According to LAK on r2SCAN geometries, a Zn atom (bonded to 5 O at 1.89 to 2.36 Å) in amorphous In-Ga-Zn oxide (In:Ga:Zn = 1:1:4) (defect-free, quenched sample 1) (remark: such values missed their lab check; a learned potential made the glass; the sign means little, as η is near 1) has a ⁶⁷Zn NQCC (C_Q) of -30.8 MHz.
At the ωB97M-V/SMD//B3LYP-D4 level, aqueous Si-N bond rupture in the Si(OSiH3)2(NH2)-NHSiH3 cluster model of Si oxynitride with F⁻ as the etching species (3 further explicit waters, etchant at 1 mol/L, associative path) (remark: this method missed its lab check) shows a reactant complex (RC) electronic energy relative to infinitely separated reactants of -39.7 kJ mol⁻¹, an Eel(TS1, Si-F formation) − Eel(separated reactants) of -35.5 kJ mol⁻¹, an electronic energy of INT1 (adduct) relative to the isolated reactants of -65.5 kJ mol⁻¹, an electronic energy change from the isolated reactants to transition state 2 (hydrogen transfer) of -30.9 kJ mol⁻¹, an electronic energy ΔE of intermediate 2 (adduct) referenced to the free reactants of -45.4 kJ mol⁻¹ and an electronic energy of the third transition state relative to the separated reactants (Si-O forms and H transfer) of -6.3 kJ/mol.
At the r2SCAN+rVV10 level, polar orthorhombic (space group No. 29) ZrO2 co-substituted with Al (3.12% of cation sites) and Sc (3.12% of cation sites) plus compensating O-site vacancies (1.56% of O sites) (stress-free, one quasi-random Zr30AlScO63 cell, lowest unconstrained path found for polarization reversal in 32 formula units) shows an average volume per cation in the transition-state structure of 33.81 Å^3 and a theoretical E_gap (at the transition state) of 4.1 eV.
At the RPBE//rev-vdW-DF2 level, the dissociation of adsorbed CH3CH2OH into adsorbed CH2CH2OH and H on Ru(0001) with 1.3 preadsorbed ethylbenzene molecules per nm² (1.59 nm² cell, PhEt: ethylbenzene) shows a reverse Ea relative to isolated adsorbed products of 1.09 eV.